Simulation summary

DD-PBE0 on HSE06 geometries predicts that an Y_Hf-In_Hf pair in monoclinic HfO₂ (charge -1, spin 1/2, about C1 symmetry, nucleus: In with 7 O at 2.08 to 2.50 Å, part of the defect, 2.5 Å from the atom with the most spin) (remark: this charge is never the stable one) has a quadrupolar coupling constant CQ of ¹¹⁵In of 153 MHz and a ∫(ρ↑ − ρ↓) dV over the atom's Voronoi cell of -0.002 electrons.

ωB97X-D3(BJ) gives gaseous NbCl5(SMe2)⁺ (doublet, in loosely held pieces, cation of: pentachloro(dimethyl sulfide)niobium) (remark: DFT may falsely share the charge between the ion's pieces) a minimum Nb-Cl distance of 2.222 Å and a Nb–S distance of 4.026 Å.

PBE0-D3(BJ)/SMD//B3LYP-D4 predicts that the aqueous SnF₃-OSn(OH)₃ + F⁻ reaction (Sn–O cleavage, SnO₂ cluster model) (explicit solvation by 3 extra H2O, etchant conc. 1 M, alternate mechanism to the lowest found, via initial addition of the new ligand to the metal) (remark: this method missed its lab check; the metal has fewer neighbors than in many solids, so may react far more easily than its film; the metal may hold too few waters; ωB97M-V's barriers on metals are below measured ones; forms with a further bridge, which can be much lower, were left out) has a ΔG‡ at 25 °C (maximum rise in G from the reactants or any prior minimum) of 86.9 kJ/mol.

DFT-r2SCAN gives an O atom (bonded to 3 In and 1 Ga; 3.04 Å from the defect) at interstitial H (charge -1; as a hydroxyl; nearest metals In at 2.1 Å, In at 2.4 Å, In at 2.4 Å, In at 2.7 Å and In at 2.8 Å) in amorphous In-Ga oxide (In:Ga = 2:1) (remark: such values missed their lab check; a learned potential made the glass; the structure isn't a minimum in HSE06; it may ionize in a larger cell; metals trap two of the electrons, and in HSE06 such forms are almost never as stable as charge +1) an oxygen-17 quadrupolar coupling C_Q of -1.54 MHz and a quadrupolar asymmetry of 0.75.